DFT results

Zr3Zn5 [Cmmm] | DFT (r2SCAN) | reflectance at 450 nm 52 % | reflectance at 550 nm 52 % | reflectance at 633 nm 52 % | reflectance at 650 nm 52 %
SrAuGe [P63/mmc] | DFT (r2SCAN) | reflectance at 450 nm 57 % | reflectance at 550 nm 53 % | reflectance at 633 nm 54 % | reflectance at 650 nm 55 %
chalcopyrite cadmium tin arsenide [I-42d, No. 122] | r²SCAN+rVV10 | reflectance at 450 nm 34 % | reflectance at 550 nm 38 % | reflectance at 633 nm 43 % | reflectance at 650 nm 43 %
Hf2TaRu5B2 [P4/mbm, No. 127] | DFT (r2SCAN) | reflectance at 450 nm 56 % | reflectance at 550 nm 54 % | reflectance at 633 nm 54 % | reflectance at 650 nm 54 %
Mg2GaAl [C2/m, No. 12] | DFT (r2SCAN) | reflectance at 450 nm 82 % | reflectance at 550 nm 78 % | reflectance at 633 nm 75 % | reflectance at 650 nm 75 %
ZnInP [R-3m] | DFT (r2SCAN) | reflectance at 450 nm 52 % | reflectance at 550 nm 56 % | reflectance at 633 nm 56 % | reflectance at 650 nm 56 %
ullmannite-type PdSbSe | DFT (r2SCAN) | reflectance at 450 nm 49 % | reflectance at 550 nm 45 % | reflectance at 633 nm 47 % | reflectance at 650 nm 49 %
Ti4GeAsN2 [P-6m2, No. 187] | DFT (r2SCAN) | reflectance at 450 nm 53 % | reflectance at 550 nm 54 % | reflectance at 633 nm 56 % | reflectance at 650 nm 55 %
La2In5Ga [Amm2, No. 38] | DFT (r2SCAN) | reflectance at 450 nm 55 % | reflectance at 550 nm 67 % | reflectance at 633 nm 69 % | reflectance at 650 nm 70 %
MgZr2Rh2 [Immm] | DFT (r2SCAN) | reflectance at 450 nm 49 % | reflectance at 550 nm 46 % | reflectance at 633 nm 50 % | reflectance at 650 nm 50 %
Sr2YPd4Sb3 [P-4m2, No. 115] | DFT (r2SCAN) | reflectance at 450 nm 35 % | reflectance at 550 nm 42 % | reflectance at 633 nm 46 % | reflectance at 650 nm 46 %
eta-W3Ni3C | DFT (r2SCAN) | reflectance at 450 nm 55 % | reflectance at 550 nm 60 % | reflectance at 633 nm 65 % | reflectance at 650 nm 66 %